cubic Ni3Si (nickel silicide) [Pm-3m, No. 221], Na-for-Si substitution (Na_Si); r2SCAN; Bader charge on Na 0.73 e; μ(Na) 0.01 Bohr magnetons; trace of the relaxation volume tensor 6.2 Å^3; d_min(Na-Ni) 2.54 angstrom
dissociation of adsorbed Ru(acac)2(CO)2 into Ru(acac)(CO)2* and acac* on ruthenium(10-15) bearing an H precoverage of 8.9 nm⁻², 1.69 nm² cell, acac: acetylacetonate; r2SCAN+rVV10//rev-vdW-DF2 (remark: the same calculation in rev-vdW-DF2 missed its lab check on clean surfaces' barriers; the barrier may be too high, as the path starts above the reactants' lowest state; DFT didn't follow the whole path); activation barrier relative to the adsorbed reactant 0.53 eV